{"formula": "diboron trioxide (B₂O₃)", "sg": "P6̄", "case": "spin-restricted", "xc": "r²SCAN", "theoretical density [g/cm3]": 1.61, "energy of cohesion [eV per atom]": 6.68, "experiment": "B2O3 (amorphous): density = 1812 kg/m³ (298 K); B2O3 (hexagonal, P3121): cohesive energy = 6.4718 eV per atom (0 K)"}
{"formula": "Ag₆Ge₂SiS₉", "sg": "Cc", "xc": "r2SCAN+rVV10", "theoretical density [g/cm3]": 4.94, "ΔE vs. competing phases [meV atom⁻¹]": 1, "energy of cohesion [eV per atom]": 3.66}
{"formula": "TlLu₃V₄O₁₆", "sg": "P4̄m2", "xc": "r²SCAN", "theoretical density [g/cm3]": 6.39, "ΔE vs. competing phases [meV atom⁻¹]": 14, "energy of cohesion [eV per atom]": 6.15}
{"formula": "Ca₆NiCu₅As₆", "sg": "P6̄2m", "xc": "HSE", "theoretical density [g/cm3]": 4.84, "ΔE vs. competing phases [meV atom⁻¹]": 59}
{"formula": "CaMgAlPN₄", "sg": "I4̄", "xc": "r²SCAN", "theoretical density [g/cm3]": 3.30, "ΔE vs. competing phases [meV atom⁻¹]": 50, "energy of cohesion [eV per atom]": 5.02}
{"formula": "tungsten triboride (WB₃)", "sg": "P3̄m1", "xc": "r²SCAN", "theoretical density [g/cm3]": 10.28, "ΔE vs. competing phases [meV atom⁻¹]": 19, "energy of cohesion [eV per atom]": 6.93, "density of states at the Fermi energy [per eV per atom]": 0.08}
{"formula": "TiV2C2", "sg": "P-3m1", "xc": "r²SCAN", "theoretical density [g/cm3]": 5.38, "energy of cohesion [eV per atom]": 6.52, "density of states at the Fermi energy [per eV per atom]": 0.63}
{"formula": "CaTbTl2", "sg": "P4/mmm", "xc": "r²SCAN", "theoretical density [g/cm3]": 9.10, "ΔE vs. competing phases [meV atom⁻¹]": 9, "density of states at the Fermi energy [per eV per atom]": 0.53}
{"formula": "ZrSiBi", "sg": "P4/nmm", "xc": "r2SCAN+rVV10", "theoretical density [g/cm3]": 8.51, "ΔE vs. competing phases [meV atom⁻¹]": 195, "energy of cohesion [eV per atom]": 4.92, "density of states at the Fermi energy [per eV per atom]": 0.37}
{"formula": "RbIr4GaAl2Ge", "sg": "I4mm", "xc": "r2SCAN+rVV10", "theoretical density [g/cm3]": 11.13, "ΔE vs. competing phases [meV atom⁻¹]": 153, "energy of cohesion [eV per atom]": 5.59, "density of states at the Fermi energy [per eV per atom]": 0.37}
{"formula": "Sc3Zr4CuSi5AsS5", "sg": "Cmcm", "xc": "r²SCAN", "theoretical density [g/cm3]": 4.70, "ΔE vs. competing phases [meV atom⁻¹]": 58, "energy of cohesion [eV per atom]": 5.54, "density of states at the Fermi energy [per eV per atom]": 0.26}
{"formula": "La₃Ga₃Mo₂O₁₂", "sg": "P1", "xc": "r²SCAN", "theoretical density [g/cm3]": 6.33, "ΔE vs. competing phases [meV atom⁻¹]": 138, "energy of cohesion [eV per atom]": 5.86}
{"formula": "TaNb11Si11B", "sg": "Cm", "xc": "r²SCAN", "theoretical density [g/cm3]": 7.02, "ΔE vs. competing phases [meV atom⁻¹]": 77, "energy of cohesion [eV per atom]": 6.26, "density of states at the Fermi energy [per eV per atom]": 0.48}
{"formula": "ScMnCo", "sg": "P4₁22", "xc": "r²SCAN", "theoretical density [g/cm3]": 5.84, "ΔE vs. competing phases [meV atom⁻¹]": 13, "energy of cohesion [eV per atom]": 4.22, "density of states at the Fermi energy [per eV per atom]": 0.70}
{"formula": "K₈HO₃", "sg": "R3̄m", "xc": "r2SCAN+rVV10", "theoretical density [g/cm3]": 1.39, "ΔE vs. competing phases [meV atom⁻¹]": 73, "energy of cohesion [eV per atom]": 2.43, "density of states at the Fermi energy [per eV per atom]": 0.14}
{"formula": "Sc₃Sn₄N₂", "sg": "P3̄m1", "case": "spin-restricted", "xc": "r2SCAN+rVV10", "theoretical density [g/cm3]": 6.17, "energy of cohesion [eV per atom]": 5.11, "density of states at the Fermi energy [per eV per atom]": 0.519}